First-principles data

Crystal, Symmetry, Method, Vacuum work function [eV]
cubic BaTaO3(210) surface, "Pm-3m, #221", r2SCAN+rVV10, 2.23